Calculated properties

Calculations on NH3 on Rh(111) with 7.9 preadsorbed NH per nm² (1.01 nm² cell) with rev-vdW-DF2 yield a longest N-H bond length within the adsorbate of 1.03 Å.